Calculated properties

formula & space group & system & method & remark & result \\
\hline
B1 lead sulfide & - & Sn substituting for Pb, 6.25% Sn substitution & HSE06 & - & cell length a 5.965 angstrom; average distance from the dopant site to its 6 nearest neighbors 2.947 angstrom; per-atom volume change ΔV/V$_{0}$ -0.189 % \\
TeSe$_{2}$ & R$\bar{3}$m & 2D sheet, 2 ML & r2SCAN+D3(BJ) & - & conduction band minimum below the vacuum level 5.2 eV \\
NbTi$_{5}$C$_{6}$ & P2/m & neutral C vacancy (site 2 of 4), 24-atom supercell & HISS & - & near-Fermi-level density of states (DOS, window half-width ≈ 0.4 eV) 0.186 states/eV per atom \\
Au$_{2}$Sn$_{3}$ & R$\bar{3}$c & Pt substituting for Au, sublattice concentration 1/12 & PBEsol & - & energy of substitution -0.8 eV \\
ScHf$_{2}$Zr$_{3}$N$_{6}$ & C2/m & - & PET-OMAD-S (machine-learned potential) & - & mean atomic volume 12 Å³ per atom \\
MnCo$_{4}$Ga$_{5}$ & P4/mmm & - & HSE06 & doubtful: it includes the strain energy of another functional's geometry & E$_{f}$ -0.1 eV per atom \\
ordered NaBr$_{0.5}$Cl$_{0.5}$ & P4/mmm & - & HSE06@PBE & - & computed energy gap 5.8 eV \\
ordered Ta$_{0.5}$Nb$_{0.5}$C & P4/mmm & - & rev-vdW-DF2 & doubtful: it includes the strain energy of another functional's geometry & ΔE$_{mix}$ vs. Fm$\bar{3}$m NbC and Fm$\bar{3}$m TaC -0.460 meV/atom \\
Pt$_{4}$GaSi & P4/mmm & Zn substituting for Ga, sublattice concentration 1/4 & r2SCAN & - & cell length a 4.051 angstrom; c 5.785 angstrom; average distance from the dopant site to its 8 nearest neighbors 2.523 angstrom; per-atom volume change ΔV/V$_{0}$ -0.074 % \\
Ta$_{3}$Mo$_{5}$ & I4mm & (100) surface, thickness t = 6.7 Å & r2SCAN & - & avg. NN distance r$_{NN}$ 2.696 angstrom; geometric slab thickness excluding atomic radii 4.597 angstrom; minimum interatomic distance 2.651 angstrom \\
Ti$_{2}$AlN & P6$_{3}$/mmc & Nb substituting for Ti, sublattice concentration 1/16 & PET-MAD-S 1.6 (machine-learned potential) & - & energy of substitution 0.9 eV \\
ordered Zr$_{0.75}$Ti$_{0.25}$O$_{2}$ & Fmm2 & Bi substituting for Zr (4-fold site), sublattice concentration 1/6 & LAK & doubtful: it includes the strain energy of another functional's geometry & energy of substitution 8.7 eV \\